{"compound": "A-type lanthanum(III) oxide", "system": "Al-Sr pair (Al_La–Sr_La), charge 0, spin 1/2, about C1 symmetry, nucleus: Sr with 6 O at 2.39 to 2.81 Å, part of the defect, 5.46 Å from the atom with the most spin", "method": "HSE06", "remark": "a lower, rearranged state exists", "⁸⁷Sr quadrupole coupling e²Qq/h [MHz]": 86.7, "η_Q": 0.20, "Voronoi atomic spin population ρ [electrons]": 0.000}
{"compound": "tetragonal strontium titanium oxide", "space_group": "I4/mcm, no. 140", "system": "Al-vacancy pair (Al_Ti–V_O), charge +2, spin 1/2, on the O site with 4 Sr and 2 Ti at a mean 2.49 Å, about C1 symmetry, nucleus: Sr with 11 O at 2.63 to 2.88 Å, 2.78 Å from the atom with the most spin, mean of 2 alike", "method": "PBEsol on HSE06 geometries", "remark": "some of the distortion may be the host's own", "⁸⁷Sr quadrupole coupling e²Qq/h [MHz]": 14.4, "Voronoi atomic spin population ρ [electrons]": 0.001}